Zn in place of Cu at a Σ5 symmetric tilt grain boundary in FCC Cu (boundary plane (210), tilt axis [001]), one Zn atom per 0.14 nm² of GB area, tension normal to the GB at 0 K, lateral lattice parameters fixed, 30-site bicrystal, minimum width 3.6 Å, GB spacing 12 Å | PBEsol (remark: not checked against measurements) | change in ideal tensile strength relative to the clean grain boundary: -11.1 %